First-principles data

[DFT-PBEsol] HfZr₂SiO₈ in #121: C33 = 356.4 GPa, C44 = 13.46 GPa, highest zone-center phonon frequency of the computed cell = 828.5 1/cm, ΔH_mix relative to Zr₃SiO₈ (I4̄2m) and Hf₃SiO₈ (I4̄2m) = -0.975 meV per atom, Poisson's ratio (Hill) = 0.402
[HSEsol] V4CrFe in P4/mmm: computed electronic band gap = 0.00 eV
[DFT-r2SCAN] α-PbO2-type GeO₂ in #60, +3% shear strain between [010] and [100]: mean nearest-neighbour distance = 1.860 Å, minimum first-shell coordination distance d_min of O = 1.856 Å, distance from oxygen to the furthest atom in its first coordination sphere = 1.967 Å
[DFT-HSE06] Ag₂ZnGeSeS₃ in #8: ΔH_mix relative to Ag₂ZnGeS₄ (I4̄2m) and Ag₂ZnGeSe₄ (I4̄2m) = 2.986 meV per atom
[r²SCAN+D3(BJ)-ATM] AuInSn2 in P4mm: enthalpy of formation = 0.04 eV/atom
[DFT-PBEsol] LiScPtSi in #216: C44 = 97.57 GPa, Poisson's ratio (Hill) = 0.279, isotropic aggregate VP = 5.370 km/s, speed of sound (shear waves, polycrystal) = 2.973 km/s, Debye temperature derived from elastic moduli = 404.9 K
[DFT-PBEsol] ordered AlAs₀.₈Sb₀.₂ in #119 (remark: doubtful): effective mass of electrons = 0.34 m₀
[PET-MAD-S 1.6 (machine-learned potential)] RbCdIrI₃BrCl₂ in #1: mean atomic volume = 35.9 Å^3/atom
[DFT-r2SCAN] Cs2CoCl5F in I4mm (remark: doubtful: the cells may be in different spin or electronic states, so their differences needn't come from the stated change): highest zone-center phonon frequency of the computed cell = 552.6 1/cm
[DFT-PBEsol] SrMg₂AuAg in #42: average DOS within approximately ±0.4 eV of the Fermi level = 0.504 states/eV per atom, highest zone-center phonon frequency of the computed cell = 276.6 1/cm
[DFT-PBEsol] Ba2CdTeO6 in R-3: enthalpy of formation = -2.02 eV/atom
[DFT-PBEsol] Cu₂AlBS₄ in #82 (remark: without LO-TO splitting): highest optical phonon frequency at Γ = 619 1/cm
[DFT (LDA)] RbLiSnCl₆ in #149: computed smallest direct gap = 2.881 eV
[optB88-vdW] NaAg₃HfS₄ in #215: effective mass of electrons = 0.31 m₀
[SOGGA11] V₂C in #162: average DOS within approximately ±0.2 eV of the Fermi level = 0.594 states/eV per atom, isotropic shear modulus μ (Hill approximation) = 118.8 GPa, Hill-averaged Young's modulus = 302.2 GPa, C11 = 380.8 GPa, C12 = 158.0 GPa, C13 = 126.2 GPa
[DFT (LDA)] BaAlSnH in #156 (remark: without LO-TO splitting): highest optical phonon frequency at Γ = 1280 1/cm